First-principles data

Within HSE06 hybrid DFT, Y4C7 in P21/c is found to have a calculated band gap of 0.30 eV.

CrO in Pmmn was studied in r2SCAN+U, where its calculated band gap equals 1.87 eV.

Within HSE06 hybrid DFT, AsSe₂ in C2, #5 is found to have a calculated band gap of 1.04 eV.

MnCoGe in P6₃mc, #186 was studied in r2SCAN meta-GGA, where its calculated band gap equals 0.00 eV.

Pb₂HgO₂I₂ in C2/m, #12 was studied in HSE06 hybrid DFT, where its calculated band gap equals 2.64 eV.

Y₄Se₇ in P4̄2m, #111 was studied in HSE06 hybrid DFT, where its calculated band gap equals 0.00 eV.

Within r2SCAN+rVV10, CsAsBr₄ in C2/m, #12 is found to have a calculated band gap of 2.74 eV.

Within HSE06 hybrid DFT, Lu₂Se₂S in Immm, #71 is found to have a calculated band gap of 1.67 eV.

Within HSE06 hybrid DFT, AgHg₂GaTe₄ in I4̄2m, #121 is found to have a calculated band gap of 0.55 eV.

dimorphite (tetraarsenic trisulfide) in Pnma, #62 was studied in evGW0, where its calculated band gap equals 3.52 eV.

silicon monosulfide in Cmc2₁, #36 was studied in HSE06 hybrid DFT, where its calculated band gap equals 0.96 eV.

Within HSE06 hybrid DFT, AuSc₁₆Mo₇O₄₈ in Fmmm, #69 is found to have a calculated band gap of 0.00 eV.

Within r2SCAN+rVV10, VSeS in R3m is found to have a calculated band gap of 0.08 eV.

Ti53GaC27N27 in P1 was studied in r2SCAN meta-GGA, where its calculated band gap equals 0.00 eV.

SrSnS₃ in Pnma, #62 was studied in an optimally tuned hybrid with spin-orbit coupling, where its calculated band gap equals 1.95 eV.

Within r2SCAN+U, Ca₃RuO₆ in P2₁/c, #14 is found to have a calculated band gap of 0.00 eV.

K₂HgSnS₄ in I4̄2m, #121 was studied in r2SCAN+rVV10, where its calculated band gap equals 2.36 eV.

Bi₂GeO₅ in Cmc2₁, #36 was studied in r2SCAN+rVV10, where its calculated band gap equals 2.95 eV. Experimentally, Bi2GeO5 (orthorhombic, Cmc21) has an optical gap of 3.35 eV (powder, nanostructure, from absorption edge near 370 nm, nanosheet microflowers, UV-vis diffuse reflectance).

GdO(NO2) in Cmme was studied in HSE06 hybrid DFT, where its calculated band gap equals 3.71 eV.

Ag₂ZnGeTeS₃ in P1, #1 was studied in G0W0 with spin-orbit coupling, where its calculated band gap equals 1.91 eV.

Within r2SCAN meta-GGA, TiTc in Pm-3m is found to have a calculated band gap of 0.00 eV.

spinel ZnGa2O4 in Fd-3m was studied in DD-r2SCANH with spin-orbit coupling, where its calculated band gap equals 5.58 eV.

Pb3TiO5 in P1 was studied in G0W0 with spin-orbit coupling, where its calculated band gap equals 3.75 eV.

Within HSEsol, silver aluminium telluride in I4̄2d, #122 is found to have a calculated band gap of 2.09 eV. In the lab, it shows a band gap of 2.2 eV (chalcopyrite).